First-principles data

| Crystal | Case | Theory | Remark | Segregation energy at the most stable site, relative to the most stable site in bulk Ru (negative = bound) [eV] |
|---|---|---|---|---|
| P at the (11-23)[1-100] symmetric tilt grain boundary in hcp Ru | 1.21 solute atoms per nm² | r²SCAN | this method missed its lab check | -1.71 |